Computed values

1. 2H-AlN, Ti_Al–H_i complex, charge -2, spin 1, about Cs symmetry, nucleus: N with 3 Al at 1.81 to 1.84 Å and 1 Ti at 2.19 Å, 2.19 Å from the atom with the most spin: r2SCAN on HSE06 geometries ¹⁴N NQCC -0.24 MHz, Voronoi spin population of the atom 0.051 electrons
2. wurtzite GaN, Fe_Ga–F_i complex, charge -1, spin 5/2, about Cs symmetry, nucleus: N with 3 Ga at 1.94 to 1.95 Å and 1 Fe at 1.98 Å, 1.98 Å from the atom with the most spin: r2SCAN on HSE06 geometries ¹⁴N NQCC -1.12 MHz, Voronoi spin population of the atom 0.142 electrons
3. hexagonal La2O3 (space group P-3m1), N on O's site next to N on O's site, charge -1, spin 1/2, on the O site with 6 La at a mean 2.73 Å and the O site with 4 La at a mean 2.39 Å, about Cs symmetry, nucleus: N with 4 La at 2.34 to 2.39 Å, part of the defect, 3.12 Å from the atom with the most spin: r2SCAN on HSE06 geometries (remark: this charge is never the stable one) ¹⁴N NQCC 0.82 MHz, Voronoi spin population of the atom 0.069 electrons
4. β-Si3N4, Ir_i center, charge 0, spin 1/2, about C1 symmetry, nucleus: N with 3 Si at 1.74 to 1.79 Å and 1 Ir at 2.43 Å, 2.43 Å from the atom with the most spin: r2SCAN on HSE06 geometries ¹⁴N NQCC -1.32 MHz, Voronoi spin population of the atom 0.134 electrons
5. sinoite (Si2N2O), B_Si–B_Si complex, charge -1, spin 1/2, about C1 symmetry, nucleus: N with 1 B at 1.59 Å and 2 Si at 1.71 to 1.73 Å, 2.64 Å from the atom with the most spin: r2SCAN on HSE06 geometries ¹⁴N NQCC -2.38 MHz, Voronoi spin population of the atom 0.041 electrons
6. rutile SnO2, N_O–N_O complex, charge +1, spin 1/2, about C1 symmetry, nucleus: N with 1 N at 1.42 Å and 3 Sn at 2.14 to 2.23 Å, part of the defect, 1.42 Å from the atom with the most spin: PBEsol on HSE06 geometries (remark: this charge is never the stable one; the sign means little, as η is near 1) ¹⁴N NQCC 3.52 MHz
7. h-BN, B_N center, at the measured lattice, charge -1, spin 1/2, about C3v symmetry, nucleus: N with 3 B at 1.44 to 1.45 Å, 4.08 Å from the atom with the most spin, mean of 3 alike: r2SCAN on HSE06 geometries ¹⁴N NQCC -0.07 MHz, Voronoi spin population of the atom 0.004 electrons
8. diamond-cubic Ge (space group Fd-3m), Al on Ge's site next to N on Ge's site, at the measured lattice, charge -1, spin 1/2, about Cs symmetry, nucleus: N with 1 Al at 1.90 Å and 2 Ge at 1.94 to 1.95 Å, part of the defect, 2.87 Å from the atom with the most spin: PBEsol on HSE06 geometries (remark: this charge is never the stable one; the sign means little, as η is near 1) ¹⁴N NQCC -2.24 MHz
9. HfO2 (space group Pca2_1, orthorhombic), N_O–N_O complex, charge +1, spin 1/2, on the O site with 3 Hf at a mean 2.10 Å and the O site with 3 Hf at a mean 2.10 Å, about C1 symmetry, nucleus: N with 1 N at 1.37 Å and 4 Hf at 2.17 to 2.90 Å, part of the defect, 1.37 Å from the atom with the most spin: HSE06 (remark: the electron may be partly the host's own; the sign means little, as η is near 1) ¹⁴N NQCC -3.52 MHz, EFG asymmetry parameter η 0.91